Calculated properties

hydrogenated amorphous silicon carbonitride (a-SiCN:H, 39 at.% H, Si₃₆N₂₂C₂₈H₅₄ cell), reaction Si-N + HBr → Si-Br + H-N of one molecule with one Si-N bond, at one 1.77 Å bond picked as typical, with the attacked Si bonded to 1 N and 3 C, and the leaving N to 3 Si at angles of 113° and 119° to the bond | r2SCAN on r2SCAN+rVV10 geometries (remark: barely checked against measurements; the glass is a bond-switching model; probably about 0.2 eV too low, to judge by coupled cluster on molecules; the highest of 2 saddles) | energy of the transition state with respect to the separated reactants (free molecule and glass) 1.32 eV
amorphous Al₂O₃ surface with an OH density of 7.2 nm⁻², reaction O-[C3H9Si]* + WCl5 → O-WCl4* + [C3H9Si]Cl at a full inhibitor layer of (dimethylamino)trimethylsilane (bound by SiMe3(NMe2) + H* → SiC3H9* + C2H7N; 2.7 per nm²), 1.11 nm² cell | rev-vdW-DF2//r2SCAN+rVV10 (remark: not checked against measurements; one patch of a glass that a learned potential made; the slab has a lower form) | saddle-point energy relative to the isolated reactants 0.72 eV | Ea from the adsorbed state 1.29 eV | reaction energy from the separated reactants to the adsorbed products -0.79 eV | reaction energy from the separated reactants to the separated products -0.61 eV
amorphous HfO₂ surface with an OH density of 6.7 nm⁻², reaction O-H* + HfCp(NMe2)3 → O-Hf(C5H5)(NMe2)2* + HNMe2 (HfCp(NMe2)3 = (cyclopentadienyl)tris(dimethylamido)hafnium) at a full inhibitor layer of pyrrole (bound by pyrrole + OH* → C4H4N* + H2O; 3.3 per nm²), less one molecule per cell,, 1.19 nm² cell | ωB97M-V//r2SCAN+rVV10 (remark: not checked against measurements; an unconfirmed saddle; one patch of a glass that a learned potential made) | saddle-point energy relative to the isolated reactants 0.03 eV | Ea from the adsorbed state 1.53 eV | ΔE‡ shift of the TS level by the inhibitor (inhibited − uninhibited, best site on each) 1.84 eV
amorphous SiO₂ surface with an OH density of 4.1 nm⁻², reaction O-H* + Ru(dmbd)(CO)3 → O-Ru(CO)3(dmbd·H)* (Ru(dmbd)(CO)3 = tricarbonyl(2,3-dimethylbutadiene)ruthenium) at a full inhibitor layer of trimethoxy(propyl)silane (bound by Si(nPr)(OMe)3 + H* → SiC5H13O2* + CH4O; 2.8 per nm²), 1.45 nm² cell | HSE06-D3(BJ)//r2SCAN+rVV10 (remark: not checked against measurements; from a constrained structure, not a true saddle; one patch of a glass that a learned potential made; the slab has a lower form) | saddle-point energy relative to the isolated reactants 5.00 eV | Ea from the adsorbed state 5.61 eV
Cu₂O(100) model of the Cu native oxide, with 5.6 bridging OH sites per nm², reaction [C2H3O2]* + Ru(tmm)(CO)3 → [C2H3O2]Ru(tmm)(CO)2* + CO (Ru(tmm)(CO)3 = tricarbonyl(trimethylenemethane)ruthenium) at a full inhibitor layer of acetic acid (bound by AcOH + OH* → C2H3O2* + H2O; 5.6 per nm²), less one molecule per cell,, 1.43 nm² cell | r2SCAN+rVV10 (remark: not checked against measurements; an unconfirmed saddle) | saddle-point energy relative to the isolated reactants 1.34 eV | Ea from the adsorbed state 2.05 eV
TiO₂ glass, reaction Ti-O + H2O → Ti-OH + H-O of one molecule with one Ti-O bond, mean over 3 typical bonds | r2SCAN on r2SCAN+rVV10 geometries (remark: barely checked against measurements; a learned potential made the glass; probably about 0.2 eV too low, to judge by coupled cluster on molecules; the search is unsure in glasses with a metal; at some sites the attacked bond doesn't fully break; at some sites a higher saddle may lie on the way) | energy of the transition state with respect to the separated reactants (free molecule and glass) 1.39 eV
Mo (110), bare, reaction [C4H9S]* + Mo(NMe2)4 → NMe2* + [C4H9S]Mo(NMe2)3 (Mo(NMe2)4 = tetrakis(dimethylamido)molybdenum) at a full inhibitor layer of butanethiol (bound by BuSH → C4H9S* + ½ H2; 5.9 per nm²), 1.54 nm² cell | r2SCAN+rVV10 (remark: not checked against measurements; an inhibitor lifts off the surface, over an unknown barrier; from a constrained structure, not a true saddle) | saddle-point energy relative to the isolated reactants 6.56 eV | Ea from the adsorbed state 7.01 eV
BPSG with an atomic ratio B:P:Si = 3:2:14 (modeled as Si₂₈B₆P₄O₇₅), reaction B-O + HCl → B-Cl + H-O of one molecule with one B-O bond, mean over 3 typical bonds | r2SCAN+rVV10 (remark: barely checked against measurements; the glass is a bond-switching model; probably about 0.2 eV too low, to judge by coupled cluster on molecules; at some sites the attacked bond doesn't fully break) | energy of the transition state with respect to the separated reactants (free molecule and glass) 1.32 eV | barrier height from the molecule's lowest-energy configuration adjacent to the bond 1.49 eV